First-principles data

*SiH4 → *SiH3 + *H over W(110) | harmonic transition-state theory on rev-vdW-DF2 (remark: this method missed its lab check on barriers; it probably has a faster way to split) | log10 of the rate constant of the forward reaction in s⁻¹ at 200 °C 12.9 | log10 of the rate constant of the forward reaction in s⁻¹ at 300 °C 12.9 | log10 of the rate constant of the forward reaction in s⁻¹ at 400 °C 12.9 | common logarithm of the rate constant of the back reaction in s⁻¹ per site, at 300 °C and unit coverages 9.8 | log₁₀ of the surface reaction probability per collision from the gas phase at 300 °C 0.0
CHCHCHC* → CHCHC* + CH* on TiSi(210) (Si-term., b < c < a) | harmonic transition-state theory on RPBE//rev-vdW-DF2 | log10 of the rate constant of the forward reaction in s⁻¹ at 200 °C -4.4 | log10 of the rate constant of the forward reaction in s⁻¹ at 300 °C -1.3 | log10 of the rate constant of the forward reaction in s⁻¹ at 400 °C 0.9 | common logarithm of the rate constant of the back reaction in s⁻¹ per site, at 300 °C and unit coverages 2.8
O atom transfer from adsorbed HCO to the Si-terminated NbSi2(10-12) surface, leaving CH* | harmonic transition-state theory on rev-vdW-DF2 (remark: this method missed its lab check on barriers) | log10 of the rate constant of the forward reaction in s⁻¹ at 200 °C 9.8 | log10 of the rate constant of the forward reaction in s⁻¹ at 300 °C 10.4 | log10 of the rate constant of the forward reaction in s⁻¹ at 400 °C 10.8
splitting off of C from adsorbed CHCHCHC, leaving adsorbed CHCHCH, on Si-terminated tetragonal MoSi2(112) | harmonic transition-state theory on rev-vdW-DF2 (remark: this method missed its lab check on barriers) | log10 of the rate constant of the forward reaction in s⁻¹ at 200 °C -6.5 | log10 of the rate constant of the forward reaction in s⁻¹ at 300 °C -3.1 | log10 of the rate constant of the forward reaction in s⁻¹ at 400 °C -0.7